PBEsol on r²SCAN geometries gives one impact of a neutral 25 eV Ar atom on F-passivated 2×1 Si(100) surface with each dimer atom capped by a single F (incident along the normal, aimed at a point 0.1 Å from the highest atom, which is F, on a line that passes 0.11 Å from F 1.5 Å above the top and 0.60 Å from Si at the top, slab at 0 K, at the moment of the greatest force on the projectile) (remark: not checked against measurements; one trajectory, not a mean) a potential energy (relative to the slab at rest and the projectile far away) of 11.10 eV.
DFT (r2SCAN) gives one impact of a neutral 14.3 eV Xe atom on Pt(111) without adsorbates (incident at 45° from the normal, on a line that passes 1.34 Å from Pt at the top and 1.03 Å from Pt at the top, slab at 0 K, at the moment of the greatest force on the projectile) (remark: not checked against measurements; one trajectory, not a mean) a potential energy (relative to the slab at rest and the projectile far away) of 5.88 eV.